With r2SCAN meta-GGA, we obtain for MgPdPtZn (space group I-4m2) a N(EF) of 0.20 per eV per atom. With r2SCAN meta-GGA, we obtain for Zn2AsPO7 (space group Cm) an average volume per atom of 11 A^3/atom. Calculations on ZnTiN2 (space group Pna21) with r2SCAN shifted to the HSE06 gap yield a zero-frequency electronic refractive index of 2.57, an electronic part of the relative permittivity (εel) of 6.62, an index of refraction n for 589 nm light of 2.71, a long-wavelength refractive-index anisotropy of 0.051, a birefringence (λ = 589 nm) of 0.071 and an Abbe's number of 16. Calculations on GaIr2Sc (space group Fm-3m) with r2SCAN meta-GGA yield a bare plasma frequency ωpl of 2.23 eV, a r.m.s. Fermi speed of 5.81 ×10⁵ m/s and an electrical resistivity times electron MFP of 63.3 ×10⁻¹⁶ Ω m². With r2SCAN+U, we obtain for UTh4O10 (space group R-3m) an effective mass of conduction electrons within the a–b plane of 3.7 m0. With r2SCAN meta-GGA, we obtain for Cr3Ta2Ge (space group P63/mmc) an elastic constant C11 of 436 GPa, an elastic constant C12 of 157 GPa, an elastic constant C13 of 142 GPa, an elastic constant C33 of 459 GPa and an elastic constant C44 of 125 GPa. Calculations on ThCdBa2Te5 (space group Cmc21) with r2SCAN+rVV10 yield a Bader partial charge averaged over Ba sites of 1.42 e, a Bader partial charge averaged over Cd sites of 0.52 e, a Bader partial charge averaged over Th sites of 2.04 e and a Bader partial charge averaged over Te sites of -1.08 e. Calculations on Fe8Ta3Hf (space group R3m) with r2SCAN meta-GGA yield a 5d orbital population per Hf atom (occupied states) of 3.2, a centre of gravity of the occupied Hf 5d states with respect to the Fermi energy of -2.72 eV, a 5d orbital population per Ta atom (occupied states) of 4.1, a centre of gravity of the occupied Ta 5d states with respect to the Fermi energy of -2.62 eV, a 3d orbital population per Fe atom (occupied states) of 6.7 and a centre of gravity of the occupied Fe 3d states with respect to the Fermi energy of -2.74 eV. With r2SCAN+rVV10, we obtain for ThNiRbS3 (space group Cmcm) a 4p orbital population per Rb atom (occupied states) of 6.0, a barycentre of the filled part of the Rb 4p band referenced to the valence band edge Ev of -11.09 eV, a 3d orbital population per Ni atom (occupied states) of 8.7, a barycentre of the filled part of the Ni 3d band referenced to the valence band edge Ev of -1.53 eV, a 6d orbital population per Th atom (occupied states) of 2.4 and a 5f orbital population per Th atom (occupied states) of 0.7. Calculations on Au5AgSc4 (space group P4/mmm) with r2SCAN meta-GGA yield a calculated band gap Eg of 0.0 eV. With r2SCAN meta-GGA, we obtain for BaPt(BO3)2 (space group R-3) a magnitude of the B quadrupole coupling constant of 2.68 MHz, a highest NQR transition frequency for B of 1.34 MHz, an electric field gradient Vzz at O of 11.2 ×10²¹ V/m², a ηQ(O) of 0.66, a magnitude of the O quadrupole coupling constant of 6.91 MHz and a highest NQR transition frequency for O of 1.94 MHz. Calculations on Rb4MgF6 (space group R-3c) with HSE06 hybrid DFT yield a calculated band gap Eg of 7.7 eV. With r2SCAN meta-GGA, we obtain for ZrMg5Sc2 (space group Amm2) an average volume per atom of 23 A^3/atom. Calculations on HfAlB4 (space group Immm) with r2SCAN meta-GGA yield a 450 nm reflectance of 47 %, a 550 nm reflectance of 49 %, a 633 nm reflectance of 49 % and a 650 nm reflectance of 49 %. With r2SCAN meta-GGA, we obtain for AgPt2Pd (space group R-3m) an elastic constant C11 of 346 GPa, an elastic constant C12 of 154 GPa, an elastic constant C13 of 136 GPa, an elastic constant C33 of 287 GPa, an elastic constant C44 of 37.4 GPa and an elastic constant C14 of 14.1 GPa. With HSE06 hybrid DFT, we obtain for Re2RbCsO8 (space group R-3m) a calculated lowest direct bandgap of 6.09 eV, a calculated SOC-corrected band gap of 5.95 eV and a calculated minimum vertical band gap in the presence of SOC of 6.07 eV.